DFT results

Ir3PtAl4 (Pmmm) by HSE12s → calculated band-gap energy 0.00 eV
Hg$_2$Ge$_2$N$_3$As (C2) by PET-OMat-S (machine-learned potential) → formation energy per atom 0.35 eV/atom
Hg$_2$Cd$_3$SSe$_4$ (R3m) by HSE06 → V/N 28.5 Å^3/atom
IrRu (P4/nmm) by revTPSS → calculated band-gap energy 0.00 eV